formula, system, theory, remark, result
OH-terminated amorphous SiO2 (4.1 OH nm⁻²), "reaction O-H* + MoO2Cl2 → O-MoO2Cl* + HCl at a full inhibitor layer of butylphosphonic acid (bound by BuPO3H2 + OH* → PC4H10O3* + H2O; 3.4 per nm²), less one molecule per cell,, 1.45 nm² cell, gas at 10 Pa", transition-state theory on rev-vdW-DF2//r2SCAN+rVV10, not checked against measurements; an unconfirmed saddle; one patch of a glass that a learned potential made; the separated products may be too high; the slab has a lower form; with estimated vibrations, "base-10 logarithm of the per-site net rate in s⁻¹ at 250 °C, assuming no competing reactions -1.1; base-10 logarithm of the per-site net rate in s⁻¹ at 400 °C, assuming no competing reactions -0.9; base-10 logarithm of the per-site net rate in s⁻¹ at 550 °C, assuming no competing reactions -0.7"
a-Si3N4 with 4.3 NH2/nm² and 4.3 NH/nm², "reaction RuO4 → RuO4* (in which the surface's Si-N bond parts) at a full inhibitor layer of butyltrihydroxysilane (bound by Si(nBu)(OH)3 + NH2* → SiC4H11O3* + NH3; 3.4 per nm²), 1.16 nm² cell, gas at 10 Pa", transition-state theory on rev-vdW-DF2//r2SCAN+rVV10, "not checked against measurements; a structure isn't fully relaxed; from a constrained structure, not a true saddle; its edge-sharing tetrahedra may be unusually reactive; its electronic state is in doubt; one patch of a glass that a learned potential made; the final products' energy is unknown; the slab has a lower form; with estimated vibrations", "base-10 logarithm of the per-site net rate in s⁻¹ at 150 °C, assuming no competing reactions -36.2; base-10 logarithm of the per-site net rate in s⁻¹ at 250 °C, assuming no competing reactions -29.0; base-10 logarithm of the per-site net rate in s⁻¹ at 350 °C, assuming no competing reactions -24.1"